{"compound": "HCHO* → HCO* + H* on Ru(0001) with 1.9 nm⁻² of preadsorbed 1,3-cyclohexadiene", "system": "1.59 nm² cell, chd: 1,3-cyclohexadiene", "method": "harmonic transition-state theory on RPBE//rev-vdW-DF2", "remark": "any barrier to entering the layer is left out", "log10 of the reaction probability per collision from the gas (300 °C, if the layer doesn't block it)": -0.5}
{"compound": "the reaction HCOOH* → HCOO* + H* on Mo(110) precovered with 7.1 CO per nm²", "system": "1.12 nm² cell", "method": "harmonic transition-state theory on r2SCAN+rVV10//rev-vdW-DF2", "remark": "the same calculation in rev-vdW-DF2 missed its lab check on clean surfaces' barriers; the layer rearranges into a higher form than its reference, and a lower one may exist; any barrier to entering the layer is left out", "log10 of the reaction probability per collision from the gas (300 °C, if the layer doesn't block it)": 0.0}
{"compound": "reaction chd* → cyclo[CH2CHCHCHCHCH]* + H* on Rh(111) precovered with 1.9 acac per nm²", "system": "1.57 nm² cell, acac: acetylacetonate, chd: 1,3-cyclohexadiene", "method": "harmonic transition-state theory on RPBE//rev-vdW-DF2", "remark": "any barrier to entering the layer is left out; may be too fast, as any rise to the separated fragments isn't counted", "log10 of the reaction probability per collision from the gas (300 °C, if the layer doesn't block it)": -8.8}